DFT results

Q: What does sX-LDA give for a (11-20) slab of ScLuLa2O6 (space group P3m1, trigonal) (3.7 Å film)?
A: The electron affinity (EA) is 1.3 eV.

Q: What does LDA give for Co4NiVS8 (space group R3m)?
A: The electronic DOS in a window of about ±0.4 eV centered on the Fermi energy is 0.532 states/eV per atom and the largest on-site spin moment is 0.000 Bohr magnetons.